With DFT (PBEsol), we obtain for Ge-doped monoclinic ZrO₂ (P21/c) with 12.5% of the cations substituted and the dopants clustered on neighboring sites (stress-free, Zr28Ge4O64 cell) an orientationally averaged static dielectric constant, clamped cell of 21.0, a smallest principal value of ε_r^S (static) of 17.8, a middle principal static relative permittivity at fixed strain of 21.6 and a highest principal static relative permittivity at constant strain of 23.7. Calculations on Si-doped m-HfO₂ (P21/c), 6.25 cat% Si (clamped to the polar phase's (001) plane at +2% biaxial strain, in its own lowest orientation, one quasi-random Hf30Si2O64 cell) with DFT (LDA) (remark: not checked against measurements) yield an orientationally averaged static dielectric constant, clamped cell of 17.6, a static permittivity normal to the film at fixed strain, with its long axis in the film's plane and its twofold axis in the film's plane of 19.4, a mean electronic dielectric constant of 4.88, a smallest principal value of ε_r^S (static) of 15.4, a middle principal static relative permittivity at fixed strain of 17.7 and a highest principal static relative permittivity at constant strain of 19.6. With DFT (r2SCAN), we obtain for Sn-doped m-ZrO₂ (P21/c), 37.5 cat% Sn (stress-free, one quasi-random Zr20Sn12O64 cell) (remark: the monoclinic phase is strongly distorted) an orientationally averaged static dielectric constant, clamped cell of 21.4, a smallest principal value of ε_r^S (static) of 15.2, a middle principal static relative permittivity at fixed strain of 21.3 and a highest principal static relative permittivity at constant strain of 27.8. Calculations on gallium and tantalum co-doped tetragonal-phase Hf₀.₅Zr₀.₅O₂ (P42/nmc), at 6.25% and 6.25% of cation sites, respectively (stress-free, one quasi-random Hf14Zr14Ga2Ta2O64 cell) with DFT (PBEsol) (remark: the same calculation in r2SCAN+rVV10 missed its lab check; the tetragonal cell is distorted, and is tetragonal only on average; the cell is held, and may deform if free; functionals disagree widely) yield an orientationally averaged static dielectric constant, clamped cell of 33.8, a smallest principal value of ε_r^S (static) of 18.6, a middle principal static relative permittivity at fixed strain of 36.6 and a highest principal static relative permittivity at constant strain of 46.1. With DFT (PBEsol), we obtain for monoclinic HfO₂ of space group P21/c with a cation-site Si fraction of 12.5%, dopants filling adjacent cation planes in sequence normal to the polar phase's b axis (stress-free, Hf28Si4O64 cell) an orientationally averaged static dielectric constant, clamped cell of 19.7, a smallest principal value of ε_r^S (static) of 16.0, a middle principal static relative permittivity at fixed strain of 18.1 and a highest principal static relative permittivity at constant strain of 25.2. With r2SCAN+rVV10 with PBEsol's Born charges and ε∞, we obtain for an anatase cell of 8 TiO₂ units with 1 Zn and 2 Ta occupying Ti positions (lowest arrangement found, stress-free, space group Cm, the ideal anatase cell's axes a ≤ b, single domain at 0 K and fixed strain) (remark: this method missed its lab check) a mean static relative permittivity of 53.6, a static dielectric constant along a of 74.5, a static ε_r along b of 64.2 and a static relative permittivity along the c axis of 22.0. With DFT (LDA), we obtain for Be-doped monoclinic Hf₀.₅Zr₀.₅O₂ (P21/c) with Be on 3.12% of cation sites and charge-compensating vacancies on 1.56% of O sites (clamped to the polar phase's (001) plane at -2% biaxial strain, in its own lowest orientation, one quasi-random Zr16Hf15BeO63 cell) (remark: not checked against measurements) an orientationally averaged static dielectric constant, clamped cell of 17.6, a static ε_zz at fixed strain, z along the film normal, the long axis along z and the twofold axis normal to z of 15.3, a mean electronic dielectric constant of 5.11, a smallest principal value of ε_r^S (static) of 15.1, a middle principal static relative permittivity at fixed strain of 18.5 and a highest principal static relative permittivity at constant strain of 19.1. Calculations on a (110) superlattice of perovskite SrTiO3 and LaAlO3 (2 and 2 cation planes in turn, stress-free, space group P2/m, pseudocubic axes a ≤ b, single domain at 0 K and fixed strain) with DFT (LDA) (remark: the same calculation in r2SCAN+rVV10 missed its lab check; omits the quantum motion that keeps real SrTiO3 non-polar) yield a mean static relative permittivity of 45.0, a total (electronic + ionic) out-of-plane dielectric constant of 43.5, a static dielectric constant along a of 41.4, a static ε_r along b of 39.8 and a static relative permittivity along the c axis of 53.9. Calculations on tetragonal (P42/nmc) HfO2 with Nb on 3.12% of the cation sites and N on 1.56% of the anion sites (stress-free, one quasi-random Hf31NbO63N cell) with DFT (PBEsol) (remark: the same calculation in r2SCAN+rVV10 missed its lab check; functionals disagree widely) yield an orientationally averaged static dielectric constant, clamped cell of 84.6, a smallest principal value of ε_r^S (static) of 18.4, a middle principal static relative permittivity at fixed strain of 108.6 and a highest principal static relative permittivity at constant strain of 126.9. Calculations on tetragonal (P42/nmc) ZrO2 with Ba on 3.12% of the cation sites and compensating vacancies on 1.56% of the O sites (clamped to the polar phase's (111) plane at 0% biaxial strain, in its own lowest orientation, one quasi-random Zr31BaO63 cell) with r2SCAN+rVV10 (remark: this method missed its lab check; linear only in small fields) yield an orientationally averaged static dielectric constant, clamped cell of 53.9, a static relative permittivity perpendicular to the film plane, strain held fixed, 4-fold axis inclined about 55° to the normal of 52.5, a smallest principal value of ε_r^S (static) of 21.1, a middle principal static relative permittivity at fixed strain of 63.3 and a highest principal static relative permittivity at constant strain of 77.3. With DFT (LDA), we obtain for HfO₂:N in the monoclinic P21/c phase, N on 3.12% of the anion sublattice, compensating V_O on 1.56% of sites (clamped to the polar phase's (111) plane at +2% biaxial strain, in its own lowest orientation, Hf32O61N2 cell) (remark: not checked against measurements) an orientationally averaged static dielectric constant, clamped cell of 18.3, an out-of-plane static permittivity at fixed strain, long axis about 55° and twofold axis about 55° from the film normal, with the normal inside the obtuse monoclinic angle of 18.8, a mean electronic dielectric constant of 5.21, a smallest principal value of ε_r^S (static) of 15.6, a middle principal static relative permittivity at fixed strain of 19.4 and a highest principal static relative permittivity at constant strain of 20.1. Calculations on Y-doped monoclinic ZrO₂ (P21/c) with Y on 6.25% of cation sites and charge-compensating vacancies on 1.56% of O sites (clamped to the polar phase's (001) plane at 0% biaxial strain, in its own lowest orientation, one quasi-random Zr30Y2O63 cell) with r2SCAN+rVV10 (remark: not checked against measurements) yield an orientationally averaged static dielectric constant, clamped cell of 19.3, a static ε_zz at fixed strain, z along the film normal, the long axis along z and the twofold axis normal to z of 16.4, a mean electronic dielectric constant of 4.81, a smallest principal value of ε_r^S (static) of 16.2, a middle principal static relative permittivity at fixed strain of 20.5 and a highest principal static relative permittivity at constant strain of 21.2. Calculations on P21/c-phase Hf₀.₅Zr₀.₅O₂ doped with germanium (3.12% of cations) and containing uncompensated oxygen vacancies (3.12% of oxygen sites) (stress-free, one quasi-random Zr16Hf15GeO62 cell) with r2SCAN+rVV10 (remark: not checked against measurements) yield an orientationally averaged static dielectric constant, clamped cell of 18.6, a mean electronic dielectric constant of 4.89, a smallest principal value of ε_r^S (static) of 15.3, a middle principal static relative permittivity at fixed strain of 19.2 and a highest principal static relative permittivity at constant strain of 21.3. Calculations on vacancy-compensated N-doped tetragonal ZrO₂ (P42/nmc), with N on 3.12% of anion sites and vacancies on 1.56% of O sites (clamped to the polar phase's (001) plane at +2% biaxial strain, in its own lowest orientation, Zr32O61N2 cell) with DFT (PBEsol) (remark: the same calculation in r2SCAN+rVV10 missed its lab check; the tetragonal cell is distorted, and is tetragonal only on average) yield an orientationally averaged static dielectric constant, clamped cell of 19.6, a static ε^S_33 in the film frame, with the fourfold axis in the film plane of 21.4, a smallest principal value of ε_r^S (static) of 15.8, a middle principal static relative permittivity at fixed strain of 21.0 and a highest principal static relative permittivity at constant strain of 21.9. Calculations on polar Pca2₁ Hf₀.₅Zr₀.₅O₂ containing Al on 6.25% of cation sites together with compensating O-site vacancies on 1.56% of O sites ((111) film at -1% biaxial strain, one quasi-random Hf15Zr15Al2O63 cell) with r2SCAN+rVV10 (remark: not checked against measurements) yield an orientationally averaged static dielectric constant, clamped cell of 25.9, a κ along the surface normal of the film (static, fixed strain) of 26.9, a mean electronic dielectric constant of 4.79, an ε_aa(0) at fixed strain, a being the long axis of 19.5, a static dielectric constant along b at fixed strain of 24.9 and a static dielectric constant along the polar c axis at fixed strain of 33.4. Calculations on the Ruddlesden-Popper phase Ba₃Zr₂O₇ (stress-free, space group Cmcm, the ideal Ruddlesden-Popper cell's axes a ≤ b, single domain at 0 K and fixed strain) with DFT (PBEsol) (remark: functionals give different space groups) yield a mean static relative permittivity of 43.4, a static dielectric constant along a of 52.1, a static ε_r along b of 52.1 and a static relative permittivity along the c axis of 25.9. Calculations on a perovskite SrHfO₃ supercell of 8 formula units with 1 Hf replaced by Ca and 1 O removed (lowest arrangement found, stress-free, space group P1, pseudocubic axes a ≤ b ≤ c, single domain at 0 K and fixed strain) with DFT (PBEsol) (remark: the same calculation in r2SCAN+rVV10 missed its lab check; the cell is polar, so this may be a frozen ferroelectric's response) yield a mean static relative permittivity of 32.2, a static dielectric constant along a of 35.6, a static ε_r along b of 33.1 and a static relative permittivity along the c axis of 28.0. With DFT (LDA), we obtain for Sc-doped monoclinic ZrO₂ (P21/c) with Sc on 12.5% of cation sites and charge-compensating vacancies on 3.12% of O sites (stress-free, one quasi-random Zr28Sc4O62 cell) an orientationally averaged static dielectric constant, clamped cell of 18.7, a smallest principal value of ε_r^S (static) of 16.0, a middle principal static relative permittivity at fixed strain of 19.5 and a highest principal static relative permittivity at constant strain of 20.6. With DFT (LDA), we obtain for monoclinic (P21/c) ZrO2 with Tm on 12.5% of the cation sites and compensating vacancies on 3.12% of the O sites (stress-free, one quasi-random Zr28Tm4O62 cell) an orientationally averaged static dielectric constant, clamped cell of 18.3, a smallest principal value of ε_r^S (static) of 16.0, a middle principal static relative permittivity at fixed strain of 18.6 and a highest principal static relative permittivity at constant strain of 20.3. With DFT (r2SCAN), we obtain for charge-compensated Mg-doped tetragonal ZrO₂ (P42/nmc) with Mg on 3.12% of cation sites and vacancies on 1.56% of O sites (stress-free, one quasi-random Zr31MgO63 cell) (remark: the same calculation in r2SCAN+rVV10 missed its lab check) an orientationally averaged static dielectric constant, clamped cell of 56.6, a smallest principal value of ε_r^S (static) of 19.0, a middle principal static relative permittivity at fixed strain of 72.1 and a highest principal static relative permittivity at constant strain of 78.6. Calculations on polar Pca2₁ HfO₂ containing Fe on 18.8% of cation sites together with compensating O-site vacancies on 4.69% of O sites (stress-free, one quasi-random Hf26Fe6O61 cell) with r2SCAN+rVV10 yield an orientationally averaged static dielectric constant, clamped cell of 23.9, an ε_aa(0) at fixed strain, a being the long axis of 19.8, a static dielectric constant along b at fixed strain of 24.4 and a static dielectric constant along the polar c axis at fixed strain of 27.5. Calculations on monoclinic (P21/c) HfO2 with La on 12.5% of the cation sites and W on 6.25% of the cation sites (stress-free, one quasi-random Hf26La4W2O64 cell) with r2SCAN+rVV10 (remark: the monoclinic phase is strongly distorted) yield an orientationally averaged static dielectric constant, clamped cell of 26.7, a smallest principal value of ε_r^S (static) of 17.8, a middle principal static relative permittivity at fixed strain of 27.8 and a highest principal static relative permittivity at constant strain of 34.4. Calculations on La-doped monoclinic Hf₀.₅Zr₀.₅O₂ (P21/c) with La on 6.25% of cation sites and charge-compensating vacancies on 1.56% of O sites (clamped to the polar phase's (111) plane at +1% biaxial strain, in its own lowest orientation, one quasi-random Hf15Zr15La2O63 cell) with DFT (LDA) (remark: not checked against measurements) yield an orientationally averaged static dielectric constant, clamped cell of 20.2, an out-of-plane static permittivity at fixed strain, long axis about 55° and twofold axis about 55° from the film normal, with the normal inside the obtuse monoclinic angle of 21.0, a mean electronic dielectric constant of 5.31, a smallest principal value of ε_r^S (static) of 18.0, a middle principal static relative permittivity at fixed strain of 20.6 and a highest principal static relative permittivity at constant strain of 21.9. With hybrid DFT (HSE06), we obtain for tetragonal (P42/nmc) ZrO2 with Al on 6.25% of the cation sites, Ge on 3.12% of the cation sites and compensating vacancies on 1.56% of the O sites (stress-free, one quasi-random Zr29Al2GeO63 cell) (remark: the same calculation in r2SCAN+rVV10 missed its lab check; the tetragonal cell is distorted, and is tetragonal only on average) an orientationally averaged static dielectric constant, clamped cell of 33.7, a smallest principal value of ε_r^S (static) of 20.3, a middle principal static relative permittivity at fixed strain of 37.6 and a highest principal static relative permittivity at constant strain of 43.4.